DFT results

Formula, Symmetry, Case, Functional, Remark, Axial ⁹¹Zr hyperfine coupling b (A∥ = a + 2b) [MHz]
HfZrO4, Pc, "vacancy of Hf, polar orthorhombic phase, Hf and Zr in alternate (001) planes, charge -3, spin 1/2, about C1 symmetry, nucleus: Zr with 7 O at 2.00 to 2.31 Å, 2.14 Å from the atom with the most spin", r2SCAN on HSE06 geometries, this charge is never the stable one; the isotropic part lacks core polarization; in a test radical the isotropic part was over 25% off the all-electron value, -0.85